DFT results

bare monoclinic ZrO2(-111), Cl atom (in Cl4Si2; bonded to Si; Cl-Si 2.05 Å) of reacted Si2Cl6 (split into Cl4Si2 (on O and Zr) and 2 × Cl (on Zr)), coverage 0.75 per nm²
functional: r²SCAN+rVV10
remark: other products may be lower
height above the topmost non-hydrogen atom of the adsorbate-free surface: 2.2 Å

bare Ir(111) surface, O atom (in C4O4W; bonded to C; O-C 1.15 Å; one of 3 alike) of reacted W(CO)6 (split into C4O4W (on Ir) and 2 × CO (on Ir)), adsorbed at an areal density of 0.98/nm²
functional: r²SCAN+rVV10
remark: other products may be lower
height above the topmost non-hydrogen atom of the adsorbate-free surface: 3.4 Å

bare TiN (100) substrate, O atom (in C8H10O2Ru; bonded to C, and to Ti of the surface; O-C 1.20 Å, O-surface Ti 2.22 Å) of the adsorbed product of the step Ru(dmbd)(CO)3 → Ru(dmbd)(CO)2* + CO* (dmbd = 2,3-dimethylbutadiene), adsorbed at an areal density of 0.86/nm²
functional: r²SCAN+rVV10
remark: the product may have lower forms
height above the topmost non-hydrogen atom of the adsorbate-free surface: 2.2 Å

hydroxylated (-111) face of monoclinic-phase HfO2 bearing 2.3 terminal and 2.3 bridging OH groups per square nanometer, Cl atom (in Cl4Mo; bonded to Mo, and to Hf of the surface; Cl-Mo 2.61 Å, Cl-surface Hf 2.57 Å) of the adsorbed product of the step O-H* + MoCl5 → O-MoCl4* + HCl, adsorbed at an areal density of 0.76/nm²
functional: r²SCAN+rVV10
remark: the product may have lower forms
height above the topmost non-hydrogen atom of the adsorbate-free surface: 1.0 Å

bare C54-TiSi2(001), C atom (bonded to 3 F and C; C-F 1.32 to 1.41 Å, C-C 1.52 Å) of intact adsorbed hexafluoroacetylacetone (enol), coverage 0.64 per nm²
functional: r²SCAN+rVV10
remark: the thin slab distorts; the surface is metastable, as it has a lower form
height above the topmost non-hydrogen atom of the adsorbate-free surface: 2.9 Å

bare RuAl (110) substrate, N atom (bonded to 2 C and Zr; N-C 1.43 Å, N-Zr 2.08 Å) of intact adsorbed Zr(NMe2)4, adsorbed at an areal density of 1.00/nm²
functional: r²SCAN+rVV10
height above the topmost non-hydrogen atom of the adsorbate-free surface: 2.9 Å

bare Mo(110) surface, F atom (bonded to Mo, and to Mo of the surface; F-Mo 1.96 Å, F-surface Mo 2.23 Å; one of 2 alike) of intact adsorbed MoF6, adsorbed at an areal density of 0.89/nm²
functional: r²SCAN+rVV10
remark: at best metastable, as a reacted form is lower
height above the topmost non-hydrogen atom of the adsorbate-free surface: 2.3 Å

silicon (100) surface in the 2×1 reconstruction with one chlorine atom bonded to each dimer atom, O atom (in O4Ru; bonded to Ru, and to 2 Si of the surface; O-Ru 2.26 Å, O-surface Si 1.65 to 1.72 Å; one of 2 alike) of reacted RuO4 (split into Ru (on Si) and 4 × O (on Si)), adsorbed at an areal density of 0.85/nm²
functional: r²SCAN+rVV10
remark: other products may be lower
height above the topmost non-hydrogen atom of the adsorbate-free surface: -1.6 Å

bare β-Ga2O3(010), C atom (in C5HF6O2; bonded to 3 F and C; C-F 1.31 to 1.42 Å, C-C 1.57 Å) of reacted hexafluoroacetylacetone (enol) (split into C5HF6O2 (on Ga and O) and H (on O)), coverage 0.73 per nm²
functional: r²SCAN+rVV10
remark: the surface is metastable, as it has a lower form; other products may be lower
height above the topmost non-hydrogen atom of the adsorbate-free surface: 2.7 Å

bare α-Al2O3(0001), C atom (bonded to N and 3 C; C-N 1.50 Å, C-C 1.52 to 1.53 Å) of intact adsorbed W(NtBu)2(NMe2)2, coverage 0.73 per nm²
functional: r²SCAN+rVV10
height above the topmost non-hydrogen atom of the adsorbate-free surface: 3.3 Å

GaAs(110) with one OH on each surface Ga atom and one H on each surface As atom, Cl atom (in Cl3Hf; bonded to Hf; Cl-Hf 2.43 Å; one of 2 alike) of the adsorbed product of the step O-H* + HfCl4 → O-HfCl3* + HCl, adsorbed at an areal density of 0.74/nm²
functional: r²SCAN+rVV10
remark: the surface is metastable, as it has a lower form; the product may have lower forms
height above the topmost non-hydrogen atom of the adsorbate-free surface: 1.9 Å

bare NiAl(110), F atom (bonded to Mo; F-Mo 1.85 Å) of intact adsorbed MoF6, coverage 1.08 per nm²
functional: r²SCAN+rVV10
remark: partly dissociated, with a bond stretched by over 18%
height above the topmost non-hydrogen atom of the adsorbate-free surface: 2.8 Å

bare non-crystalline InGaZnO4, F atom (bonded to Ga of the surface; F-surface Ga 1.76 Å) of reacted XeF2 (split into Xe (on Zn) and 2 × F (on Ga)), adsorbed at an areal density of 0.86/nm²
functional: r²SCAN+rVV10
remark: one small patch, and a learned potential made the glass; other products may be lower
height above the topmost non-hydrogen atom of the adsorbate-free surface: -0.8 Å

α-cristobalite SiO2(101) with 2.4 OSiMe3 and 2.4 OH per nm², F atom (in C4F6; bonded to C; F-C 1.38 Å; one of 3 alike) of reacted hexafluorobutadiene (turned into C5H3F6 (with CH3 from the slab, on Si)), coverage 0.61 per nm²
functional: r²SCAN+rVV10
remark: one of several forms of this termination; other products may be lower
height above the topmost non-hydrogen atom of the adsorbate-free surface: -0.4 Å

CoSi2(111) (bare, Si-Co-Si termination), Ta atom (in Cl3Ta; bonded to 3 Cl, and to 4 Si and 3 Co of the surface) of reacted TaCl5 (split into Cl3Ta (on Co and Si), Cl (on Si) and Cl (on Co and Si)), adsorbed at an areal density of 0.91/nm²
functional: r²SCAN+rVV10
remark: other products may be lower
height above the topmost non-hydrogen atom of the adsorbate-free surface: 1.1 Å

clean NiSi(010) surface (indexed in Pnma with b as the shortest axis), O atom (bonded to C; O-C 1.16 Å) of intact adsorbed Co(CO)3(NO), adsorbed at an areal density of 0.89/nm²
functional: r²SCAN+rVV10
remark: the thin slab distorts; the surface is metastable, as it has a lower form; partly dissociated, with a bond stretched by over 18%; a bond of the surface opens
height above the topmost non-hydrogen atom of the adsorbate-free surface: 2.8 Å